Computed values

When ordered W₀.₅Mo₀.₅O₂ (Cmmm, #65) (-1.5% uniaxial strain along [001]) is calculated with DFT (r2SCAN), the mean atomic volume is 10.9 A^3/atom.